Computed values

Task: estimate the TPSS result for a 2D sheet of trigonal Bi2 Ge2 S5 (P-3m1, no. 164) (1-layer-thick film).
Answer: E_vac − E_CBM 5.09 eV

Q: What does HSE03 give for orthorhombic ordered Si0.5Ge0.125Sn0.375 (Cmm2, no. 35)?
A: The average DOS within approximately ±0.4 eV of the Fermi level is 0.029 states/eV per atom.

Task: estimate the GGA-PBEsol result for the (11-20) rhombohedral C4 Hf2 Ta1 V1 surface (R-3m, no. 166) (7.9 Å slab).
Answer: work function Φ 3.84 eV

Q: What does LDA give for a sheet of BiSe2 (C2/m) (3 layers)?
A: The ionization energy is 5.03 eV.

Q: What does HSE give for the (311) L12 MnNi3 surface (4.2 Å slab)?
A: The average DOS within approximately ±0.2 eV of the Fermi level is 0.182 states/eV per atom, the spin polarisation of the electronic states near the Fermi level is 5.59 % and the largest local spin magnetic moment μ_spin is 4.168 μ_B.

Task: estimate the r²SCAN result for a neutral vacancy on the Mo sublattice (site 5 of 8) in monoclinic Mo8 P5 (Pm, no. 6) (26-atom simulation cell, Mo-rich chemical potentials).
Answer: ΔEf 1.28 eV

Q: What does r²SCAN give for the (110) tetragonal Fe1 Sc4 Zn3 surface (P4/mmm, no. 123) (4.5 Å slab)?
A: The surface energy γ is 1.43 J m-2.

Task: estimate the rev-vdW-DF2 result for orthorhombic S1 Sn1 Te1 (Pmc2_1, no. 26).
Answer: ΔHf -0.27 eV per atom

Q: What does GGA-PBEsol give for the (110) Heusler ZrPd2In surface (9.2 Å slab)?
A: The surface energy γ is 1.52 J m-2.

Q: What does GGA-PBEsol give for the (001) tetragonal Al2 Mo1 O6 surface (P4_2/mnm, no. 136) (4.3 Å slab)?
A: The calculated minimum direct energy gap is 2.030 eV.

Task: estimate the r²SCAN result for Co incorporated on the Cu sublattice in orthorhombic Cu1 La2 Mg4 Pt1 (Amm2, no. 38) (1 in every 4 substituted).
Answer: unit-cell parameter a 8.244 angstrom, cell length b 4.367 angstrom, c lattice constant 10.35 angstrom, average distance from the dopant site to its 9 nearest neighbors 2.865 angstrom and relative variation of the volume per atom -0.576 %

Q: What does HSE give for trigonal ordered Rb0.5Na0.5PbAs (P3m1, no. 156)?
A: The calculated largest energy gap near the Fermi level is 0.520 eV and the calculated HOMO-LUMO energy gap ΔEHL is 0.520 eV.

Task: estimate the HSE result for Sb incorporated on the Sn sublattice in trigonal Hg1 Se1 Sn1 (P3m1, no. 156) (1 in every 9 substituted).
Answer: calculated HOMO-LUMO energy gap ΔEHL 0.000 eV

Q: What does SOGGA give for monoclinic F4 Mn1 Zn1 (P2_1/c, no. 14) (remark: not the ground state)?
A: The calculated VBM–CBM gap is 0.78 eV.

Q: What does r²SCAN give for Zr incorporated on the Sc sublattice in hexagonal Sc2 Se1 (P6_3/mmc, no. 194) (1 in every 16 substituted)?
A: The substitutional energy is 0.18 eV.

Q: What does GGA-PBEsol give for the (010) monoclinic Au2 Sn2 Sr1 surface (P2_1/m, no. 11) (4.6 Å slab)?
A: The surface energy γ is 0.67 J m-2.

Task: estimate the MS-B86bl result for the (001) orthorhombic Mo1 Si1 Zr1 surface (Pnma, no. 62) (4.1 Å slab).
Answer: average DOS within approximately ±0.2 eV of the Fermi level 1.025 states/eV per atom

Q: What does PET-OMAD-S (machine-learned potential) give for a neutral vacancy on the Au sublattice in rhombohedral Au1 C1 Nb2 (R-3m, no. 166) (28-atom supercell, elemental reference states)?
A: The ΔEf is 1.87 eV.

Q: What does MACE-MPA-0 (machine-learned potential) give for Pb2SnSSe2 (P-3m1)?
A: The volume per atom is 28.4 Å³/atom.

Task: estimate the r²SCAN result for Co incorporated on the Fe sublattice in L10 NiFe (P4/mmm, no. 123) (1 in every 16 substituted).
Answer: unit-cell parameter a 2.508 angstrom, c lattice constant 3.540 angstrom, average distance from the dopant site to its 12 nearest neighbors 2.488 angstrom and relative variation of the volume per atom -0.251 %

Task: estimate the SOGGA result for the (11-20) trigonal ordered Hf0.75Ti0.25As surface (P3m1, no. 156) (5.6 Å slab).
Answer: work function Φ 4.11 eV

Q: What does HSE give for the (11-20) rhombohedral Hg1 S3 Zn2 surface (R3m, no. 160) (5.8 Å slab)?
A: The E_vac − E_CBM is 3.68 eV.

Task: estimate the r2SCAN-L result for Ti incorporated on the Hf sublattice (15-fold site) in hexagonal Hf2 Ni12 P7 (P-6, no. 174) (1 in every 4 substituted).
Answer: average DOS within approximately ±0.4 eV of the Fermi level 0.497 states/eV per atom

Task: estimate the r²SCAN result for a neutral Se self-interstitial in cubic cesium hexachloroselenate(IV) (Cs2SeCl6) (Fm-3m, no. 225) (36 atoms per supercell).
Answer: calculated largest energy gap near the Fermi level 0.781 eV and calculated HOMO-LUMO energy gap ΔEHL 0.000 eV